DFT results

r2SCAN gives LiTa3O8 (P21/c) a G-modulus of 71 GPa and an elastic modulus of 178 GPa.

r2SCAN+rVV10 predicts that the (0001) facet of Na2LiSb (P63/mmc, no. 194) has an IP of 2.60 eV.

r2SCAN gives Pd3AuBi2Sb6 (R-3, no. 148) a formation enthalpy of -0.23 eV atom⁻¹.

r2SCAN gives Zr5Ge2 (C2/c, no. 15) (remark: another defect is cheaper) a lowest energy change on exchanging the positions of two dissimilar atoms of 3.48 eV.